Calculated properties

Crystal & Case & Functional & Remark & Molecular adsorption energy (negative if bound) [eV] \\
\hline
W(110) with a (2×1) overlayer of 0.5 ML O in threefold hollow sites & MoCl5 adsorbed on a full inhibitor layer of butanethiol (bound by BuSH → C4H9S* + ½ H2; 5.3 per nm²), less one molecule per cell,, slab cell with a surface area of 1.70 nm² & rev-vdW-DF2//r2SCAN+rVV10 & not checked against measurements; the adsorbed precursor is ionized, so this holds only at about one per cell; the reference layer relaxed to a lower form & -1.40 \\
a-SiO$_2$ (4.1 OH/nm²) & HfCl4 adsorbed on a full inhibitor layer of phenylphosphonic acid (bound by PhPO3H2 + OH* → PC6H6O3* + H2O; 3.4 per nm²), slab cell with a surface area of 1.45 nm² & r2SCAN+rVV10 & not checked against measurements; includes a rearrangement of the surface; one patch of a glass that a learned potential made; the slab has a lower form & -1.53 \\
a-HfO$_2$ (6.7 OH/nm²) & HfCl4 adsorbed on a full inhibitor layer of pinacolborane (bound by HBpin + H* → BC6H12O2* + H2; 3.3 per nm²), less one molecule per cell,, slab cell with a surface area of 1.19 nm² & HSE06-D3(BJ)//r2SCAN+rVV10 & not checked against measurements; it binds more strongly between the inhibitors; one patch of a glass that a learned potential made & -0.76 \\
bare Cu(111) & (1-ethyl-1,4-cyclohexadiene)(ethylbenzene)ruthenium adsorbed on a full inhibitor layer of acetylacetone (enol) (bound by Hacac → C5H7O2* + ½ H2; 2.7 per nm²), 1.48 nm² cell & rev-vdW-DF2//r2SCAN+rVV10 & not checked against measurements & -0.65 \\
TiN(111) surface with 1 ML of F at the lattice positions of the next N layer & tetrakis(ethylmethylamido)hafnium adsorbed, slab cell with a surface area of 0.93 nm² & optB88-vdW//r2SCAN+rVV10 & not checked against measurements; crowded by its periodic images & -1.29 \\
clean (0001) surface of ruthenium & Co(CO)3(NO) adsorbed on a full inhibitor layer of (dimethylamino)trimethylsilane (bound by SiMe3(NMe2) → SiC5H14N* + ½ H2; 1.9 per nm²), slab cell with a surface area of 1.57 nm² & optB88-vdW//r2SCAN+rVV10 & not checked against measurements; it binds more strongly between the inhibitors & -0.49 \\